Q: What does r²SCAN+U give for Ba16AcCu7TaTe7O48 (P4/m)?
A: The largest local moment is 0.73 μ_B, the spontaneous magnetization is 0.00 T and the energy advantage of parallel spin alignment over the best alternative arrangement is -13 meV per magnetic atom.

Task: estimate the r²SCAN+rVV10 result for Yb3IrC4 (C2/m) (remark: the magnetic order is undecided).
Answer: largest local moment 0.31 μ_B, spontaneous magnetization 0.00 T, unsigned degree of spin polarisation at E_F 0.00 % and energy advantage of parallel spin alignment over the best alternative arrangement 0.0 meV per magnetic atom

Q: What does r²SCAN give for Mn2Co3As (P63/mmc) (remark: the magnetic order is undecided)?
A: The largest local moment is 3.95 μ_B, the spontaneous magnetization is 0.00 T, the unsigned degree of spin polarisation at E_F is 0.00 % and the energy advantage of parallel spin alignment over the best alternative arrangement is -0.8 meV per magnetic atom.

Task: estimate the r²SCAN+U result for Ba16Cu7Hf2Te7O48 (P4/mmm).
Answer: largest local moment 0.73 μ_B, spontaneous magnetization 0.00 T and energy advantage of parallel spin alignment over the best alternative arrangement -11.5 meV per magnetic atom

Q: What does r²SCAN+rVV10 give for Ni7PtGa16S32 (Cm) (remark: the magnetic order is undecided)?
A: The largest local moment is 1.42 μ_B, the spontaneous magnetization is 0.13 T and the energy advantage of parallel spin alignment over the best alternative arrangement is 0.0 meV per magnetic atom.

Task: estimate the HSE result for Ba12Sr4Ca7Mo8O45(BO3) (P1) (remark: the magnetic order is undecided).
Answer: largest local moment 0.41 μ_B and spontaneous magnetization 0.01 T

Q: What does r²SCAN+U give for Rb3Mo2O8 (C2/c) (remark: the magnetic order is undecided)?
A: The largest local moment is 0.43 μ_B, the spontaneous magnetization is 0.05 T and the energy advantage of parallel spin alignment over the best alternative arrangement is 0.0 meV per magnetic atom.

Task: estimate the r²SCAN result for Y3ZrTiPt3 (P-31m) (remark: the magnetic order is undecided).
Answer: largest local moment 0.77 μ_B, spontaneous magnetization 0.00 T, unsigned degree of spin polarisation at E_F 0.00 % and energy advantage of parallel spin alignment over the best alternative arrangement -3 meV per magnetic atom

Task: estimate the r²SCAN+U result for Nd3Cu2Hf(PO4)(SO4)3(TeO3)4 (P1) (remark: 4f moments left out).
Answer: largest local moment 0.74 μ_B, spontaneous magnetization 0.00 T and energy advantage of parallel spin alignment over the best alternative arrangement -1 meV per magnetic atom

Q: What does r²SCAN give for AgBi16Zr15O56 (P1) (remark: the magnetic order is undecided)?
A: The largest local moment is 0.40 μ_B and the spontaneous magnetization is 0.01 T.

Q: What does r²SCAN give for Co2V2O7 (P-1)?
A: The largest local moment is 2.52 μ_B, the spontaneous magnetization is 0.00 T and the energy advantage of parallel spin alignment over the best alternative arrangement is -5 meV per magnetic atom.

Q: What does r²SCAN+rVV10 give for Ag12Cd5AlSn5MoTe12Se12 (C2)?
A: The largest local moment is 1.84 μ_B and the spontaneous magnetization is 0.02 T.

Q: What does r²SCAN+rVV10 give for Y3O3(O2)2 (Cm) (remark: the magnetic order is undecided)?
A: The largest local moment is 0.36 μ_B, the spontaneous magnetization is 0.09 T and the energy advantage of parallel spin alignment over the best alternative arrangement is 0.0 meV per magnetic atom.

Task: estimate the r²SCAN+U result for Sr16Cr7SnW8O48 (R3).
Answer: largest local moment 2.40 μ_B, spontaneous magnetization 0.17 T and energy advantage of parallel spin alignment over the best alternative arrangement -83 meV per magnetic atom

Q: What does r²SCAN give for Cs2Nb7O18 (P-3m1) (remark: the magnetic order is undecided)?
A: The largest local moment is 0.08 μ_B, the spontaneous magnetization is 0.01 T and the unsigned degree of spin polarisation at E_F is 25 %.

Q: What does r²SCAN give for Pb4Rh6O19 (I23) (remark: the magnetic order is undecided)?
A: The largest local moment is 0.56 μ_B, the spontaneous magnetization is 0.00 T, the unsigned degree of spin polarisation at E_F is 0.00 % and the energy advantage of parallel spin alignment over the best alternative arrangement is -4 meV per magnetic atom.